Calculated properties

non-crystalline In–Ga–Zn oxide with [In]:[Ga]:[Zn] = 1:2:1, O atom (bonded to 1 In and 2 Ga at 1.85 to 2.09 Å), defect-free, quenched sample 8
functional: r²SCAN with semicore states
remark: such values missed their lab check; a learned potential made the glass
quadrupole coupling C_Q of ¹⁷O: 5.24 MHz

gas-phase dissociative electron attachment e⁻ + In(NHMe)3 → In(NHMe)2⁻ + NHMe
functional: CCSD(T)//ωB97X-D3(BJ)
remark: not checked against measurements
thermochemical threshold energy at 0 K: 0.80 eV

the reaction Si3H8* → SiH3SiH2SiH2* + H* on Si-terminated NiSi2(111) precovered with 1.7 PF3 per nm², 1.15 nm² cell
functional: harmonic transition-state theory on r²SCAN+rVV10//rev-vdW-DF2
remark: the same calculation in rev-vdW-DF2 missed its lab check on clean surfaces' barriers; only an estimate, as no saddle converged
log10 of the forward rate constant in s⁻¹ (200 °C): 5.8
log10 of the forward rate constant in s⁻¹ (300 °C): 6.9
log10 of the forward rate constant in s⁻¹ (400 °C): 7.7
log10 of the reaction probability per collision from the gas (300 °C, if the layer doesn't block it): -4.9

γ-InSe (R3m), Bi on Se's site, on the 3a site with 3 In neighbours at a mean 2.65 Å, with the pure elements as reservoirs
functional: rev-vdW-DF2 with HSE06 band edges
remark: not checked against measurements
formation energy with Fermi level in mid gap: 1.81 eV
most stable charge with Fermi level in mid gap: -1 e